We ran r2SCAN on O interstitial in amorphous InGaZnO4 (charge 0, as a peroxide ion, with O bonded to Ga at 1.88 Å, Zn at 1.98 Å, and O bonded to Zn at 2.02 Å, In at 2.45 Å) (remark: a learned potential made the glass) and found that its oxygen–oxygen bond length is 1.486 Å, its wavenumber of the highest harmonic normal mode of the defect in a frozen host is 856 cm-1 and its avg. Bader charge per atom of that O is -0.71 e. We ran transition-state theory on ωB97M-V//r2SCAN+rVV10 on H2O adsorbed on a full inhibitor layer of methanesulfonic acid (bound by MeSO3H + OH* → CH3SO3* + H2O; 3.4 per nm²) on amorphous SiO2 with 4.1×10¹⁴ OH/cm² (1.45 nm² cell, gas at 10 Pa) (remark: r2SCAN+rVV10 missed its lab check on layers' densities and losses; one patch of a glass that a learned potential made; the slab has a lower form) and found that its log₁₀ of the equilibrium fractional surface coverage of the undissociated molecule at 250 °C, reactions excluded is -6.0.